Crystal; Symmetry; Case; Functional; Remark; Result
monoclinic ZrO2; P21/c; Ga_Zr–V_O center, defect charge 0, S = 1/2, O position (3 × Zr, d_avg = 2.09 Å), ~C1 point symmetry; HSE06; this charge is never the stable one; "sum of Ga atomic spin populations 0.11 electrons; sum of O atomic spin populations 0.33 electrons; sum of Zr atomic spin populations 0.56 electrons"
α-cristobalite SiO2(101) surface with 4.9 single silanol groups per nm²; -; loss peak (mostly the O-H stretch of OH bonded to Si) in the infrared difference spectrum (after less before, reacting groups only, field normal to the surface, 20 cm-1 line width) of the step O-SiMe3* + BCl3 → O-BCl2* + SiMe3Cl (earlier: SiMe3(NMe2) binds at O-H and loses NMe2 as HNMe2), 1.6 nm² supercell; r2SCAN+rVV10; "not checked against measurements; the product may have lower forms"; decrease in IR intensity per cell (single-line equivalent, matched by peak height) 24 km/mol
amorphous Ga2O3; -; "Ga atom (bonded to 5 O; 3.62 Å from the defect) at an O vacancy holding two H (charge 0; as two H on metals; the missing O was bonded to 3 Ga; nearest metals Ga at 1.7 Å, Ga at 2.1 Å, Ga at 2.9 Å, Ga at 3.2 Å and Ga at 3.5 Å)"; r2SCAN; "such values missed their lab check; a learned potential made the glass"; "NQCC C_Q for Ga-71 -8.9 MHz; EFG asymmetry parameter η 0.84"
zircon-type ZrSiO4; -; N_O, charge +3, spin 1, about C1 symmetry, nucleus: Si with 4 O at 1.58 to 1.77 Å, 2.41 Å from the atom with the most spin; PBEsol on HSE06 geometries; "this charge is never the stable one; a lower, rearranged state exists"; Voronoi spin population of the atom 0.023 electrons
O_i in a-InGaZnO4; -; site mean; HSE06 (relaxed in HSE06) + transition-state theory with r2SCAN prefactors; "a learned potential made the glass; not checked against measurements; it may sooner change its charge at some sites; a lower hop is often missed"; "log₁₀ of the minimum-barrier hop rate (per s) of the spare O²⁻ ion, charge -2, at 100 °C 0.6; log₁₀ of the minimum-barrier hop rate (per s) of the spare O²⁻ ion, charge -2, at 250 °C 4.2; log₁₀ of the minimum-barrier hop rate (per s) of the spare O²⁻ ion, charge -2, at 400 °C 6.2"
single-layer SnS-type SiGeSe2 with upper Si/Se and lower Ge/Se atoms; -; undisplaced configuration, lattice relaxed independently; r2SCAN; "not checked against measurements; the gap closes away from the polar form, so it's sensitive to the k-mesh"; E_tot w.r.t. the polar form 257.92 meV per 4-atom cell
amorphous Al2O3 film on amorphous In3GaZn2O8; -; "O atom (bonded to 1 N at 1.54 Å and 2 Al at 1.79 to 1.80 Å; bonded to the added N; 4.3 Å into the amorphous Al2O3 from the interface) at an O vacancy with added N (charge +1; 5.2 Å into the amorphous Al2O3 from the interface) in a stack"; PBEsol ΔSCF on HSE06 geometries; "atoms' shifts narrowly missed their lab check; one small model of the interface; includes a wider rearrangement of the stack; a final state kept from drawing electrons into an empty level"; "O 1s XPS peak shift toward higher binding energy from the average position inside the amorphous Al2O3 before the defect is introduced 1.32 eV; oxygen 1s chemical shift excluding final-state screening, referred to the average photoemission line inside the amorphous Al2O3 film without the defect 1.69 eV; final-state contribution to the O 1s core-level shift relative to the mean line inside defect-free amorphous Al2O3 -0.37 eV"
GaN; -; Li_Ga–S_N center, charge 0, spin 1/2, about Cs symmetry, nucleus: Ga with 4 N at 1.93 to 1.94 Å, 1.94 Å from the atom with the most spin, mean of 2 alike; DD-PBE0 on HSE06 geometries; the isotropic part lacks core polarization; "⁶⁹Ga isotropic hyperfine coupling -97.1 MHz; dipolar hyperfine coupling T(⁶⁹Ga) (A∥ = A_iso + 2T) 0.94 MHz"
Al6Re; Cmcm; Al excess of 0.2 at.%; RPBE + dilute-defect thermodynamics; "the same calculation in r2SCAN missed its lab check on diffusion in compounds; a lower path may exist; may depend on the cell's size"; Q2V,eff (∥ b, 300 °C), E_f,2V + Em,2V 4.30 eV
zinc-blende GaP; F-43m; Ti on Ga's site, net spin 1 μB at charge 0 and 2 μB at charge -1; HISS; such barriers missed their lab check, and real ones can be far lower; "ΔEb for electron capture, q = 0 (classical, from potential energy curves along the configuration coordinate) 1.40 eV; Marcus barrier for electron capture in charge state 0 1.23 eV"
two-step (AB) thermal ALD of Mo on single-crystal Mo(111), A = MoF6, B = Si2H6; -; doses: 10 Pa for 2 s then 100 Pa for 10 s, with 5 s purges; a mean-field microkinetic model on optB88-vdW//rev-vdW-DF2 (worse than guessing on published processes); "this model missed its lab check; some by-products' volatility is assumed; saturation is unsure, as dense layers rebuild the surface; etching; that may be false, as this functional puts deposition too far uphill"; "net per-cycle Mo growth at 100 °C -1.4 atoms/nm²; net per-cycle Mo growth at 200 °C -2.7 atoms/nm²"
A-type La2O3; -; Hf_La–V_O center, charge -2, spin 3/2, on the O site with 4 La at a mean 2.39 Å, about C3v symmetry, nucleus: O with 5 La at 2.42 to 2.80 Å, 5.28 Å from the atom with the most spin, mean of 3 alike; r2SCAN on HSE06 geometries; "the ground state is unsure; in a test radical the isotropic part was over 25% off the all-electron value"; "isotropic hyperfine parameter a for ¹⁷O 1.14 MHz; ¹⁷O anisotropic hfi parameter (A∥ − a)/2 0.21 MHz"
gaseous MoHCl2; -; name: dichlorohydridomolybdenum; binary-encounter-Bethe (BEB) theory on G0W0 levels//ωB97X-D3(BJ); not checked against measurements; "total electron-impact ionization cross section at 70 eV 12.7 Å²; total electron-impact ionization cross section at 100 eV 12.2 Å²; total electron-impact ionization cross section at 200 eV 9.46 Å²; total electron-impact ionization cross section at 500 eV 5.46 Å²; total electron-impact ionization cross section at 1000 eV 3.28 Å²"
gaseous SiMe2(SiH3); -; name: dimethyl(silyl)silicon; binary-encounter-Bethe (BEB) theory on G0W0 levels//ωB97X-D3(BJ); not checked against measurements; "total electron-impact ionization cross section at 8 eV 0.0678 Å²; total electron-impact ionization cross section at 10 eV 0.453 Å²; total electron-impact ionization cross section at 12 eV 1.14 Å²; total electron-impact ionization cross section at 15 eV 3.04 Å²; total electron-impact ionization cross section at 20 eV 6.92 Å²; total electron-impact ionization cross section at 30 eV 11.9 Å²"
BiSbTe3; P2/m; Ca_Bi, ordered alloy, elemental reference states for all atomic chemical potentials; r2SCAN+rVV10 with HSE06 band edges; "an unsure finite-size correction; not checked against measurements"; "ΔHf (EF = E_VBM + Eg/2) -2.96 eV; favoured charge state with the Fermi energy at the middle of the band gap -1 e"
Si(110), with one H on each top Si atom; -; etch step (*Si)(*SiH)2SiF + HF(g) + H2O(g) → (*Si)(*SiH)SiF2 + *SiH2 + H2O(g) (HF breaking the Si-Si chain bond, with H2O as the proton's relay), 1.25 nm² cell; r2SCAN+rVV10; -; "new Si-F bond length in the product 1.62 Å; new Si-H bond length in the product 1.50 Å"
ScAl; Pm-3m; freestanding 0.95 nm thick membrane with (110) surface orientation, made, 4-layer slab; r2SCAN; not checked against measurements; "energy per atom relative to the bulk crystal at 0 K 0.338 eV atom⁻¹; energy relative to bulk, normalised to the nominal surface area (T = 0 K) 1.35 J/m^2"
AlN; -; C_N–Li_Al center, charge -1, atom: Li with 3 N at 1.94 to 1.95 Å and 1 C at 2.49 Å, part of the defect; PBEsol ΔSCF on r2SCAN geometries; such values missed their lab check, which had only other elements; ΔEB(Li 1s) relative to Li_Al (q = -2) 0.96 eV
HfZrO4; Pc; Si on Hf's site next to Si on Hf's site, polar orthorhombic phase, Hf and Zr in alternate (001) planes, charge -1, spin 1/2, about C1 symmetry, nucleus: Hf with 7 O at 2.10 to 2.24 Å, 3.68 Å from the atom with the most spin; HSE06; this charge is never the stable one; "Voronoi spin population of the atom 0.007 electrons; Nd↑ − Nd↓ in the atom's PAW sphere 0.006 electrons"
Si2N2O; Cmc21; C on N's site next to P on Si's site, charge +1, spin 1/2, about C1 symmetry, nucleus: P with 1 O at 1.56 Å, 2 N at 1.63 to 1.65 Å and 1 C at 1.73 Å, part of the defect, 1.73 Å from the atom with the most spin; PBEsol on HSE06 geometries; -; Voronoi spin population of the atom 0.018 electrons
nitrogen replacing a dangling-bond germanium atom back-bonded to three germanium atoms close to the Ge(001)–GeO2 interface; -; 1.4 Å from interface 2 on the Ge side; r2SCAN; "one site in one model; a metastable level in HSE06; the same calculation in HSE06 missed its lab check"; "0/-1 CTL with respect to the VBM of Ge 0.15 eV; -1/-2 CTL with respect to the VBM of Ge 0.08 eV"
bare monoclinic-phase HfO2 (001) substrate; -; O atom (bonded to C, and to Hf of the surface) of intact adsorbed CoCp(CO)2, θ = 0.95 nm⁻²; HSE06 ΔSCF on r2SCAN+rVV10 geometries; "not checked against measurements; the surface is metastable, as it has a lower form; a bond of the surface opens; less sure, as electrons probably drifted into a level that the hole pulls down"; core-level O 1s binding-energy shift (relative to O bonded to C in gaseous CoCp(CO)2) -2.02 eV
reaction Al(hfac)(CH3)2* → Al(hfac)(CH3)* + CH3* on Rh(100); -; hfac: hexafluoroacetylacetonate; rev-vdW-DF2; this method missed its lab check; "forward activation barrier from the adsorbed reactant 0.06 eV; Ea,app (from the gas-phase reactant) -2.69 eV"
MoSi2; I4/mmm; (001) cleavage with In replacing Si atoms at the fracture plane, C11b-type structure, In coverage 2.44 nm⁻² (1 per 4 in-plane primitive cells), neutral supercell, cut across a 1.33 Å interplanar gap, both faces Si-terminated; r2SCAN; not checked against measurements; "change in relaxed work of separation per In atom (bulk-to-surface segregation energy, negative if embrittling) -2.44 eV; change in relaxed work of separation ΔW_sep/W_sep,0 relative to the pure crystal -19.3 %; relaxed cleavage energy (sum over both faces) 3.98 J/m^2"
Ni(EtCp) adsorbed on Ni/Si-terminated NiSi(111) precovered with 1.3 (EtCp) per nm²; -; 1.54 nm² surface supercell; r2SCAN+rVV10//rev-vdW-DF2; "the same calculation in rev-vdW-DF2 missed its lab check on clean surfaces; the clean surface's cell may differ in width"; adsorption energy difference from the bare surface (positive if weaker) 0.35 eV
polar o-ZrO2 co-doped on the cation sublattice with Si (3.12%) and Sn (3.12%); -; cell and ions relaxed to zero stress, single Zr30SiSnO64 SQS cell; r2SCAN+rVV10; -; "volumetric mass density 5.986 g/cm3; ω_eff of the polar phonons 295 1/cm"
one Ag atom on free-standing pristine monolayer 1H-MoS2, at 2% biaxial tension; -; at its deepest site; r2SCAN+rVV10; -; "distance from the sheet's mid-plane 3.45 Å; atoms-in-molecules (AIM) charge on Ag 0.41 e; Hirshfeld moment on Ag 0.24 μB; net spin moment 1 μB; d_min(Ag–S) 2.65 Å"
α-Al2O3; -; Na_Al, charge -1, spin 1/2, about C1 symmetry, nucleus: Al with 6 O at 1.86 to 1.97 Å, 2.92 Å from the atom with the most spin; r2SCAN on HSE06 geometries; -; "²⁷Al CQ 1.25 MHz; Voronoi spin population of the atom -0.003 electrons"
amorphous phase of In-Ga-Zn-O with 1:3:2 cation stoichiometry; -; "O atom (bonded to 2 Ga and 1 Zn; 3.38 Å from the defect) at an O vacancy holding two H (charge 0; as two H on metals; the missing O was bonded to 2 Ga and 2 Zn; nearest metals Zn at 1.9 Å, Ga at 2.0 Å, Ga at 2.1 Å, Zn at 2.4 Å and Zn at 3.4 Å)"; LAK on r2SCAN geometries; "such values missed their lab check; a learned potential made the glass"; C_Q (e²qQ/h) of ¹⁷O 3.61 MHz
non-passivated (11-20) surface of 4H-SiC; -; N atom (bonded to 2 C, and to Si of the surface) of intact adsorbed pyridine, θ = 0.93 nm⁻²; r2SCAN on r2SCAN+rVV10 geometries; -; "ground-state Bader charge of N -1.43 e; QTAIM charge of N in the presence of the core hole, including the hole's charge -1.28 e; core-hole-induced increase in the adsorbate's Bader electron count (overestimates CT) 0.47"
WC; P-6m2; gold diffusion by exchange with a vacancy, occupying the W lattice site, associated with a missing W atom; optB86b-vdW on r2SCAN geometries; not checked against measurements; impurity–vacancy binding energy (positive if attractive) 1.19 eV
amorphous indium-zinc oxide (2:1 In:Zn); -; "Zn atom (bonded to 5 O; 2.93 Å from the defect) at interstitial H (charge +1; as a hydroxyl; nearest metals Zn at 2.4 Å, In at 2.5 Å, In at 2.6 Å, In at 2.7 Å and Zn at 2.8 Å)"; HSE06 on r2SCAN geometries; "such values missed their lab check; a learned potential made the glass"; ⁶⁷Zn quadrupolar coupling constant C_Q -11.1 MHz